Calculated properties

| Crystal | Space group | Functional | Transverse speed of sound in a polycrystal [km/s] | Elastic Debye temperature [K] |
|---|---|---|---|---|
| CdHg2Te3 | Cmc21 | Stillinger-Weber (force field) | 1.482 | 153.1 |
| orthorhombic ordered Cd0.5Hg0.25Zn0.25S | Amm2 | GGA-PBEsol | 1.896 | 222.3 |
| orthorhombic ordered Mg0.8Cd0.2S0.2Se0.8 | Imm2 | r²SCAN | 2.239 | 253.1 |
| Au2Ag | Immm | GGA-PBEsol | 1.396 | 183.7 |
| cubic ordered Al0.75In0.25Te | Pm-3m | PET-OMAD-S (machine-learned potential) | 2.127 | 240.1 |
| Ba2Mg2TeSe3 | Pm | SevenNet-l3i5 (machine-learned potential) | 1.842 | 195.9 |
| triclinic Hg3Cd3S2Se4 | P1 | MACE-MPA-0 (machine-learned potential) | 1.449 | 157.5 |
| HgZn3Te3S | Cm | Stillinger-Weber (force field) | 1.911 | 212.2 |